At the vdW-DF-cx level, the (100) facet of O'3-sodium nickel dioxide (space group C2/m) (thickness t = 7.5 Å) shows a magnetization M of 0.24 μB per atom. At the DFT-PBE level, the (010) facet of FeCoNi intermetallic (space group Imm2) (thickness t = 3.5 Å) shows a magnetization M of 1.81 μB per atom. At the DFT-PBE level, the (110) facet of Mn2CoNi intermetallic (space group P4/mmm) (thickness t = 6.1 Å) shows a magnetization M of 2.09 μB per atom. According to DFT (LDA), the (110) facet of CoFe intermetallic (space group Pm-3m) (thickness t = 6.0 Å) has a magnetization M of 2.20 μB per atom. According to DFT (LDA), a 2D slab of Fe2AsI (space group P4mm) (2L) has a magnetization M of 1.18 μB per atom. According to DFT-r2SCAN, the (100) facet of TiVO4 (titanium vanadium oxide) (space group I-4m2) (thickness t = 5.6 Å) has a magnetization M of 0.17 μB per atom. According to DFT-r2SCAN, the (001) facet of Ruddlesden-Popper Sr2MnO4 (thickness t = 12.5 Å) (remark: not the ground state) has a magnetization M of 0.43 μB per atom. According to rev-vdW-DF2, MnGeCl6 (space group R3) has a magnetization M of 0.62 μB per atom. At the revPBE level, the (101) facet of LaMn2Si2 (lanthanum manganese silicide) (space group I4/mmm) (thickness t = 11.3 Å) shows a magnetization M of 0.95 μB per atom. According to DFT-PBEsol, the (10-10) facet of CoNi intermetallic (space group R-3m) (thickness t = 3.5 Å) has a magnetization M of 1.28 μB per atom. According to DFT (LDA), cobalt monoaluminide (space group R-3m) has a magnetization M of 0.25 μB per atom. According to MS2, spinel iron diindium tetrasulfide has a magnetization M of 0.57 μB per atom. According to DFT-PBEsol, CeCu2SiGe (space group I4mm) has a magnetization M of 0.05 μB per atom. At the DFT (LDA) level, the (001) facet of manganese monosulfide (space group Fm-3m) (thickness t = 7.4 Å) (remark: not the ground state) shows a magnetization M of 1.78 μB per atom. According to DFT-PBEsol, the (11-20) facet of CoPd intermetallic (space group P-6m2) (thickness t = 5.3 Å) has a magnetization M of 1.15 μB per atom. At the DFT-r2SCAN level, the (11-20) surface of NiFe (space group P-6m2) (6.2 Å film) shows a magnetization M of 1.87 μB per atom. At the DFT-r2SCAN level, Ru2Fe4Co5Ni intermetallic (space group I4/mmm) shows a magnetization M of 1.70 μB per atom. At the DFT-PBE level, a (101) film of MnFe (about 8 Å thick ({111} on the underlying cubic axes), with Pd for the outermost Mn) (remark: doubtful: the cells may be in different spin or electronic states, so their differences needn't come from the stated change) shows a magnetization M of 0.71 μB per atom. According to DFT-PBE, the (001) surface of MnVO4 (space group P21/c) (4.9 Å film) has a magnetization M of 0.67 μB per atom. Experiment gives Fe (Im-3m) a saturation moment per atom of 2.2 μB (bcc, 0 K). At the DFT-PBE level, bcc elemental iron shows a magnetization M of 2.18 μB per atom. At the DFT (LDA) level, a 2D slab of 2H-vanadium(IV) sulfide (2L) shows a magnetization M of 0.00 μB per atom. As measured, Co (Fm-3m) has a saturation moment per atom of 1.7 μB (fcc, approximate value). According to DFT-PBEsol, Co (space group Fm-3m) has a magnetization M of 1.63 μB per atom. At the DFT-PBE level, IrRu2Fe6Ni3 (space group Cmmm) shows a magnetization M of 1.33 μB per atom. According to DFT-PBE, the (110) facet of Fe2CoAl intermetallic (space group P4/mmm) (thickness t = 3.8 Å) has a magnetization M of 1.63 μB per atom.